Computed values

When LaMgH5 (Cmcm) is calculated with r²SCAN shifted to the HSE06 gap, the refractive index in the long-wavelength limit is 2.42, the ε_inf is 5.85, the refractive index at 589 nm is 2.60, the birefringence in the long-wavelength limit is 0.103, the 589 nm birefringence is 0.131 and the threshold energy for direct absorption of 1 per micrometer is 2.94 eV.

We ran r²SCAN+rVV10 shifted to the HSE06 gap on monoclinic PuRb2Br4Cl2 (C2/m, No. 12) and found that its refractive index in the long-wavelength limit is 1.85, its ε_inf is 3.42, its refractive index at 589 nm is 1.93, its birefringence in the long-wavelength limit is 0.056, its 589 nm birefringence is 0.093 and its threshold energy for direct absorption of 1 per micrometer is 2.36 eV.

When monoclinic MnMgCa2Se4 (P2/m, No. 10) is calculated with r²SCAN shifted to the HSE06 gap, the refractive index in the long-wavelength limit is 2.35, the ε_inf is 5.52, the refractive index at 589 nm is 2.46, the birefringence in the long-wavelength limit is 0.007, the 589 nm birefringence is 0.010 and the Abbe number is 17.

We ran r²SCAN shifted to the HSE06 gap on trigonal HfNaRbF6 (P-31c, No. 163) and found that its refractive index in the long-wavelength limit is 1.38, its ε_inf is 1.90, its refractive index at 589 nm is 1.39, its birefringence in the long-wavelength limit is 0.007, its 589 nm birefringence is 0.007 and its Abbe number is 91.

We ran r²SCAN shifted to the HSE06 gap on Rb3Y2ScO6 (C2/m) and found that its refractive index in the long-wavelength limit is 1.84, its ε_inf is 3.40, its refractive index at 589 nm is 1.87, its birefringence in the long-wavelength limit is 0.062, its 589 nm birefringence is 0.066 and its Abbe number is 41.

When Ca3BCNBr2 (Pnma) is calculated with r²SCAN shifted to the HSE06 gap, the refractive index in the long-wavelength limit is 2.07, the ε_inf is 4.27, the refractive index at 589 nm is 2.16, the birefringence in the long-wavelength limit is 0.182, the 589 nm birefringence is 0.240 and the Abbe number is 15.

We ran r²SCAN+rVV10 shifted to the HSE06 gap on Rb4Sn3Cl10 (I4/mmm) and found that its refractive index in the long-wavelength limit is 2.08, its ε_inf is 4.34, its refractive index at 589 nm is 2.33, its birefringence in the long-wavelength limit is 0.166, its 589 nm birefringence is 0.116 and its threshold energy for direct absorption of 1 per micrometer is 1.49 eV.

We ran r²SCAN shifted to the HSE06 gap on trigonal WScAcO6 (P-31c, No. 163) and found that its refractive index in the long-wavelength limit is 2.04, its ε_inf is 4.17, its refractive index at 589 nm is 2.09, its birefringence in the long-wavelength limit is 0.039, its 589 nm birefringence is 0.041 and its Abbe number is 29.

We ran r²SCAN shifted to the HSE06 gap on Na3AuO2 (P42/mnm) and found that its refractive index in the long-wavelength limit is 1.82, its ε_inf is 3.32, its refractive index at 589 nm is 1.89, its birefringence in the long-wavelength limit is 0.096, its 589 nm birefringence is 0.111 and its Abbe number is 15.

We ran r²SCAN+U shifted to the HSE06 gap on tetragonal TiCsF4 (P4/nmm, No. 129) and found that its refractive index in the long-wavelength limit is 1.53, its ε_inf is 2.34, its refractive index at 589 nm is 1.54, its birefringence in the long-wavelength limit is 0.047, its 589 nm birefringence is 0.049 and its Abbe number is 66.

We ran r²SCAN+rVV10 shifted to the HSE06 gap on C8H10Br2CdN6O2 (P-1) and found that its refractive index in the long-wavelength limit is 1.80, its ε_inf is 3.23, its refractive index at 589 nm is 1.84, its birefringence in the long-wavelength limit is 0.229, its 589 nm birefringence is 0.255 and its Abbe number is 25.

When monoclinic ThRb2I4Cl2 (C2/m, No. 12) is calculated with r²SCAN+rVV10 shifted to the HSE06 gap, the refractive index in the long-wavelength limit is 1.91, the ε_inf is 3.66, the refractive index at 589 nm is 1.98, the birefringence in the long-wavelength limit is 0.101, the 589 nm birefringence is 0.128 and the Abbe number is 20.